transition-state theory on RPBE with r2SCAN+rVV10's prefactor run on a single In adatom at a B step (with a triangular microfacet) of Cu(111) (remark: the same calculation in r2SCAN+rVV10 missed its lab check on barriers; only a scale, as the barrier is under 3 kT) finished: terrace hopping rate per path at 25 °C = 3.1e+11 s⁻¹, terrace hopping rate per path at 100 °C = 3.9e+11 s⁻¹, terrace hopping rate per path at 250 °C = 4.9e+11 s⁻¹, terrace hopping rate per path at 400 °C = 5.6e+11 s⁻¹
transition-state theory on r2SCAN+rVV10 with PBEsol's prefactor run on isolated Ni adatom at the A step of stepped Pt(111) (square microfacet) (remark: this method missed its lab check on barriers; the slab's magnetism may be an artefact) finished: terrace hopping rate per path at 25 °C = 1.4e+08 s⁻¹, terrace hopping rate per path at 100 °C = 1e+09 s⁻¹, terrace hopping rate per path at 250 °C = 1e+10 s⁻¹, terrace hopping rate per path at 400 °C = 3.6e+10 s⁻¹